Computed values

Q: What does rVV10 give for a 2D form of NbS2 (space group P-6m2) (1 layer)?
A: The density of states within about 0.2 eV of the Fermi level is 0.983 states/eV per atom.

Task: estimate the r2SCAN+rVV10 result for Si substituting for Al (site 2 of 3) in In2Ga3Al3P8 (space group Pm) (1 in 6) (remark: doubtful: the moment doesn't fit the electron count, so bands are partly filled on this k-mesh).
Answer: net spin moment of the cell 0.546 μB and largest spin moment on one atom 0.068 μB

Task: estimate the r2SCAN+D3(BJ) result for a neutral Al antisite on the As site (site 1 of 3) in Ga4Al2P3As3 (space group Pm) (24-atom cell, from the pure elements) (remark: doubtful: it includes the strain energy of another functional's geometry).
Answer: formation energy 3.8 eV

Q: What does MACE-MPA-0 (machine-learned potential) give for an YPt5Al2(100) slab (space group I4/mmm) (4.1 Å film)?
A: The surface energy is 1.4 J/m2.